Task: estimate the DFT-HSE06 result for a Cu dopant on an Au site in Ti6PtAu in #200 (substituted fraction x = 1/4).
Answer: average DOS within approximately ±0.4 eV of the Fermi level 0.774 states/eV per atom

Q: What does TPSS give for CaRuRhC2 in #119?
A: The average DOS within approximately ±0.4 eV of the Fermi level is 0.355 states/eV per atom.

Task: estimate the DFT-PBEsol result for a Hf dopant on a La site in La2Pd4GaAl3 in #21 (substituted fraction x = 1/6) (remark: doubtful: the cells may differ in a second way, such as a distortion that only some of them made, so their differences needn't come from the stated change).
Answer: average DOS within approximately ±0.4 eV of the Fermi level 0.686 states/eV per atom

Task: estimate the MS0 result for Rh3Co2Ru2Ti in #25.
Answer: average DOS within approximately ±0.4 eV of the Fermi level 0.906 states/eV per atom, spin polarization P close to the Fermi level -2.20 % and maximum site-projected spin moment 1.873 μ_B

Task: estimate the r2SCAN-L result for a Ca dopant on an Y site (14-fold site) in Y6AuAg5 in #10 (substituted fraction x = 1/12).
Answer: average DOS within approximately ±0.4 eV of the Fermi level 0.729 states/eV per atom

Task: estimate the DFT-PBEsol result for a Nb dopant on a Ti site in Ti2V3Fe in #166 (12.5% Nb-doped).
Answer: average DOS within approximately ±0.4 eV of the Fermi level 0.930 states/eV per atom

Q: What does DFT-PBEsol give for a neutral C vacancy in Zr4InC2S in #187 (periodic cell with 32 atoms)?
A: The average DOS within approximately ±0.4 eV of the Fermi level is 0.378 states/eV per atom.

Task: estimate the r2SCAN+rVV10 result for a neutral Ge antisite on the Fe site (site 2 of 2) in Fe6AlGe in #187 (periodic cell with 24 atoms).
Answer: average DOS within approximately ±0.4 eV of the Fermi level 0.558 states/eV per atom, spin polarization P close to the Fermi level -34.83 %, total spin magnetic moment of the cell 42.17 μ_B and maximum site-projected spin moment 2.645 μ_B

Q: What does DFT-HSE06 give for a neutral Ge vacancy (site 7 of 13) in Sn3Ge13 in Cm (48-atom cell) (remark: doubtful: a label or description may not fit the structure that was computed)?
A: The average DOS within approximately ±0.4 eV of the Fermi level is 0.134 states/eV per atom.

Task: estimate the DFT-PBEsol result for La2MnIr3P4 in #115.
Answer: average DOS within approximately ±0.4 eV of the Fermi level 0.531 states/eV per atom

Task: estimate the HSEsol result for a neutral Ta vacancy in TaMoS4 in P1 (36-atom cell).
Answer: average DOS within approximately ±0.4 eV of the Fermi level 0.349 states/eV per atom

Q: What does LAK give for Mg2ZrAu2Ga2 in #12?
A: The average DOS within approximately ±0.4 eV of the Fermi level is 0.383 states/eV per atom.

Q: What does WC give for V4Ga3Si5 in #1?
A: The average DOS within approximately ±0.4 eV of the Fermi level is 0.516 states/eV per atom.

Task: estimate the HISS result for a neutral Zr vacancy (8-fold site) in Zr10Ga3Sb3 in P-62m (32-atom cell).
Answer: average DOS within approximately ±0.4 eV of the Fermi level 0.443 states/eV per atom

Q: What does DFT-r2SCAN give for Ba2InGa3Ge4 in #115?
A: The average DOS within approximately ±0.4 eV of the Fermi level is 0.323 states/eV per atom.

Q: What does DFT-r2SCAN give for a neutral Nb vacancy (site 2 of 3) in TiNbO4 in #8 (periodic cell with 36 atoms)?
A: The average DOS within approximately ±0.4 eV of the Fermi level is 0.343 states/eV per atom.